## Mo2SSe3 (space group P2/m), sheet, 1 layer
HSE06@PBE results
remark: doubtful
electron affinity: 3.25 eV